{"compound": "BeZnTe2", "space_group": "Pna21", "system": "(010) surface, 8.2 Å film", "method": "HSE06", "surface energy γ [J/m2]": 0.29}
{"compound": "Li2ScInTe4", "space_group": "No. 43", "method": "PBEsol", "incompressibility [GPa]": 44}
{"compound": "Cs2MgCdBi2", "space_group": "P-4m2", "system": "neutral Cs vacancy, 24-atom cell, from the pure elements", "method": "LDA", "remark": "doubtful: it includes the strain energy of another functional's geometry", "formation energy E_f [eV]": 2.33}
{"compound": "FeGa2Al6 (10-10) surface", "space_group": "No. 189", "system": "6.1 Å film", "method": "LDA", "E_vac − EF [eV]": 4.33}
{"compound": "Sr3PbTe4", "space_group": "No. 123", "method": "r2SCAN+rVV10", "calculated lowest direct bandgap [eV]": 1.656}
{"compound": "Sc10Sn3Sb3", "space_group": "No. 189", "system": "neutral scandium antisite on the tin site, 32-atom cell", "method": "HSE06", "D(E) averaged from about 0.4 eV below to about 0.4 eV above EF [states/eV per atom]": 0.650}
{"compound": "HfIrGa5", "space_group": "No. 123", "method": "r2SCAN-L", "D(E) averaged from about 0.4 eV below to about 0.4 eV above EF [states/eV per atom]": 0.354}
{"compound": "La4Rh3", "space_group": "I-43d", "system": "neutral Rh-on-La antisite, 28-atom cell, La-rich", "method": "PET-OMAD-S (machine-learned potential)", "formation energy E_f [eV]": 3.18}